Calculated properties

cobalt disilicide (Fm-3m, no. 225), Pt_Si defect
functional: optB86b-vdW on r2SCAN geometries
remark: not checked against measurements
solution energy of Pt relative to bulk Pt and bulk Si: 0.94 eV

tantalum diboride (P6/mmm, no. 191), Al_Ta defect
functional: r2SCAN
remark: not checked against measurements; the ideal crystal is unstable in this method
solution energy of Al relative to bulk Al and bulk Ta: 2.09 eV

molybdenum (Im-3m, no. 229), B at a vacancy trap site, B with 13 Mo neighbors, incl. vacancy formation, μ_B from α-rhombohedral B
functional: r2SCAN
remark: not checked against measurements
dissolution energy neglecting zero-point vibrations: 2.12 eV

glassy TiSi2O6, one H2 molecule, most favorable site in one cell, center to nearest glass atom 3.01 Å before insertion, shortest contact after insertion 2.72 Å for H–O
functional: PBE0-D3(BJ) on r2SCAN+rVV10 geometries
remark: not checked against measurements; a learned potential made the glass
binding energy of the dissolved species in the host (free gas as zero, negative if bound): -0.17 eV

a-SiCN:H (39 at.% H, Si36N22C28H54), one Ne atom, most favorable site in one cell, center to nearest glass atom 2.67 Å before insertion, shortest contact after insertion 2.67 Å for Ne–H
functional: PBE0-D3(BJ) on r2SCAN+rVV10 geometries
remark: not checked against measurements; the glass is a bond-switching model
binding energy of the dissolved species in the host (free gas as zero, negative if bound): -0.09 eV

Co_i in a-SiCN:H ([H] = 39 at.%), q = +2 e, Fermi level in mid-gap, arithmetic mean over the global-minimum sites of the cells
functional: DD-PBE0 on r2SCAN geometries
remark: not checked against measurements; the glass is a bond-switching model; the glass settled further in some cells; this method may prefer other sites
dissolution energy with respect to a free Co atom: -0.18 eV

ruthenium monoaluminide (Pm-3m, no. 221), Ta_Al defect, chemical-potential range limited by precipitation of the pure elements or by vacancies forming spontaneously, without other compounds as competing phases
functional: r2SCAN
remark: not checked against measurements
heat of solution of bulk tantalum at the Ru-rich limit: -1.98 eV
heat of solution of bulk tantalum at the Al-rich limit: -0.56 eV

zirconium(III) nitride (Fm-3m, no. 225), Ni_i defect
functional: PBEsol on r2SCAN geometries
remark: not checked against measurements
Ni defect formation energy (reference: elemental bulk Ni): 5.74 eV